Simulation summary

The bound O–vacancy pair, with the vacancy on the W site, in cubic WN (tungsten mononitride) (space group Pm$\bar{3}$m, no. 221) (O next to 3 W, host N displaced off the lattice sites, including the vacancy's formation, O taken from O2 gas, removed W referred to the pure element) was studied in PBEsol on rescaled r²SCAN geometries (remark: not checked against measurements), where its solution energy (without zero-point energy) equals 0.11 eV and its solution energy (with zero-point energy from r2SCAN) equals 0.15 eV. Within r2SCAN, tin replacing silicon at the carbon-core 90° Shockley partial basal dislocation in hexagonal SiC (silicon carbide) (space group P6$_{3}$mc, no. 186) (4H polytype, Burgers vector 1/3⟨1-100⟩, line along ⟨11-20⟩, glide plane (0001), core structure: glide set, with the single-period reconstruction, one defect per 12.3 Å of line) (remark: this method missed its lab check in Si; the clean core has a lower form, which was corrected for) is found to have a binding energy to the dislocation (positive if they attract, Fermi level 0.51 eV above the valence band) of 0.91 eV and a binding energy to the dislocation (positive if they attract, Fermi level 2.07 eV above the valence band) of 1.48 eV. Within BEEF-vdW on rev-vdW-DF2 geometries, an ordered monolayer of the phosphonic acid C6H6F9O3P (R-PO(OH)2 → RPO3H* + ½ H2, R = 1H,1H,2H,2H-perfluorohexyl) on clean Co(0001) (2.72 molecules per nm², 1 per cell) (remark: not checked against measurements) is found to have a reaction energy per molecule (from the uncoated surface and the gas, negative if favourable) of -1.48 eV and a work function of the uncoated surface of 5.14 eV. The recoil ejection of I from the surface of initially bare Cu(111), then modified (added I: 1.5 per nm²) (kick along the outward normal to the I atom, which has 3 I-Cu bonds to the surface and is outermost, 0.66 nm² cell at 0 K) was studied in r²SCAN+rVV10 on r²SCAN geometries (remark: the same calculation in r2SCAN missed its lab check on differences between elements' cohesive energies), where its frozen-atom removal energy (to take neutral I far away with every atom frozen) equals 3.13 eV. the reaction Si2Cl6* → 2 SiCl3* on Si-terminated PtSi(011) (axes b < a < c) precovered with 5.7 Cl per nm² (1.58 nm² cell) was studied in RPBE//rev-vdW-DF2 (remark: the layer rearranges into a higher form than its reference, and a lower one may exist; a lower path, on which other bonds change too, may exist), where its energy of the transition state relative to the gas-phase reactant equals 6.55 eV. Within HISS, V_O near the interface of amorphous HfO$_{2}$ deposited on monolayer MoS$_{2}$ (2.1 Å into the amorphous HfO2 from interface 1, total charge +2, reaction: H in the O vacancy + H on a nearby anion → the vacancy + H2) (remark: one path at one site in one model; not checked against measurements) is found to have a forward barrier of 0.75 eV, a reverse barrier of 0.33 eV and a reaction energy (final less initial state) of 0.42 eV. Within PBEsol on rescaled r²SCAN geometries, a suspended (111)-oriented film, 1.91 nm in thickness, of cubic TaN (tantalum mononitride) (space group Fm$\bar{3}$m, no. 225) (15 atomic layers, both faces Ta-terminated, 300 K, current along [1-21]) (remark: not checked against measurements) is found to have a ballistic conductance per width of 23.0 G₀/nm, a ballistic conductance per cross-sectional area of 0.941 ×10¹⁵ S/m², a ratio to the bulk's ballistic conductance per area of 0.562 and a ratio to the bulk's conductivity (at the same constant relaxation time) of 0.380. An In atom (bonded to 6 O; 2.63 Å from the defect) at interstitial H (charge -1; as a hydroxyl; nearest metals In at 2.4 Å, Ga at 2.4 Å, In at 2.6 Å, In at 2.6 Å and In at 3.1 Å) in indium gallium oxide (amorphous, 2 In per 1 Ga) was studied in LAK on r²SCAN geometries (remark: such values missed their lab check, which had only other elements; a learned potential made the glass; metals trap two of the electrons, and in HSE06 such forms are almost never as stable as charge +1; includes a lasting rearrangement of the glass), where its quadrupole coupling C_Q of ¹¹⁵In equals -53 MHz.